Computed values

We ran HSE06-D3(BJ)//r2SCAN+rVV10 on the reaction Mo(PhEt)2 → Mo(PhEt)* + PhEt (Mo(PhEt)2 = bis(ethylbenzene)molybdenum) on chlorinated monoclinic HfO$_{2}$($\bar{1}$11) surface with 2.3 terminal and 6.9 bridging Cl atoms per nm² (supercell area of 1.31 nm²) (remark: not checked against measurements; includes the strain of a crowded layer) and found that its energy change of reaction from isolated reactants to adsorbed products is 0.15 eV, its overall energy change of reaction from isolated reactants to isolated products is 0.91 eV and its desorption energy of the gaseous by-product is 0.77 eV.
When the reaction O-H* + MoCl5 → O-MoCl4* + HCl at a full inhibitor layer of (dimethylamino)dimethyl(3,3,3-trifluoropropyl)silane (bound by SiMe2(C2H4CF3)(NMe2) + H* → SiC5H10F3* + C2H7N; 2.1 per nm²) on a-SiO$_{2}$ (4.1 OH/nm²) (supercell area of 1.45 nm²) is calculated with rev-vdW-DF2//r2SCAN+rVV10 (remark: not checked against measurements; one patch of a glass that a learned potential made; the slab has a lower form), the energy change of reaction from isolated reactants to adsorbed products is 0.70 eV and the overall energy change of reaction from isolated reactants to isolated products is 0.47 eV.
When the reaction O-H* + HfCl4 → O-HfCl3* + HCl at a full inhibitor layer of 3-hexyne (bound by hexyne + H* → C6H11*; 3.1 per nm²), less one molecule per cell, on TiN(111) terminated by a full O overlayer where the next N plane would sit, with one H per three O (supercell area of 1.62 nm²) is calculated with r2SCAN+rVV10 (remark: not checked against measurements), the energy change of reaction from isolated reactants to adsorbed products is -0.85 eV and the overall energy change of reaction from isolated reactants to isolated products is -0.43 eV.
When the reaction [C4H9O3Si]H* + RuO4 → [C4H9O3Si]RuO3(OH)* at a full inhibitor layer of butyltrihydroxysilane (bound by Si(nBu)(OH)3 → SiC4H11O3* + ½ H2; 5.1 per nm²), less one molecule per cell, on bare Ru(0001) (1.57 nm² cell) is calculated with r2SCAN+rVV10 (remark: not checked against measurements; other bonds change too; the reference layer relaxed to a lower form), the energy change of reaction from isolated reactants to adsorbed products is -5.00 eV.